DFT results

VLi2HO2 (No. 164) by r²SCAN → ΔEf -1.86 eV/atom
PbAg2Te2 (No. 164) by r²SCAN → ΔEf -0.24 eV/atom
Fe2YbF6 (No. 136) by r2SCAN+U → ΔEf -2.99 eV/atom
Cu4Co3RhO8 (R-3m) by r2SCAN+U → ΔEf -1.00 eV/atom
Sn4Cu3BaO12 (No. 204) by r2SCAN+U → ΔEf -1.73 eV/atom
CrMgP2O7 (No. 5) by r2SCAN+U → ΔEf -2.60 eV/atom
monoclinic silicon arsenide by r2SCAN+rVV10 → ΔEf -0.11 eV/atom
Au4Ta5Mg3 (No. 123) by PBEsol → ΔEf -0.30 eV/atom
KI (P63/mmc) by r²SCAN → ΔEf -1.69 eV/atom; vs expt.: KI (NaCl type, Fm-3m): formation enthalpy = -78.3 kcal/mol (298 K)
ErCoSb (F-43m) by PBEsol → ΔEf -0.64 eV/atom
PtFeNaO4 (No. 26) by r2SCAN+U → ΔEf -1.39 eV/atom
Ba5PrCoHf5O18 (R3) by r2SCAN+rVV10 → ΔEf -3.46 eV/atom
Lu2CN (No. 166) by r²SCAN → ΔEf -1.09 eV/atom
CuGaCl4 (P-42c) by r2SCAN+U+rVV10 → ΔEf -1.14 eV/atom
Zn2MgCaO4 (No. 65) by r²SCAN → ΔEf -2.27 eV/atom
Ga4InMg2 (No. 44) by r²SCAN → ΔEf -0.11 eV/atom